Simulation summary

When interstitial Li in amorphous TiSi2O6 (charge +1, mean over cells) is calculated with DD-PBE0 on r²SCAN geometries (remark: not checked against measurements; a learned potential made the glass), the activation barrier for moving 10 Å from the ground-state site is 0.84 eV.